Computed values

| Crystal | Symmetry | Method | Theoretical band gap [eV] |
|---|---|---|---|
| SiWO₄ | Cmmm | HSE03 | 0.00 |